DFT results

Task: estimate the r2SCAN+rVV10 result for a surface Al atom (bonded to 6 Al, and to O of the adsorbate; 0.4 Å above the adsorbate-free surface's top heavy atom) beside intact adsorbed AlMe2(OiPr) on bare Al(111) surface (areal coverage of 0.91 per square nanometer).
Answer: smallest bond length d(Al–Al) 2.82 Å, Al-Al bond length (max) 2.90 Å and aluminum–oxygen bond distance to the adsorbate 1.87 Å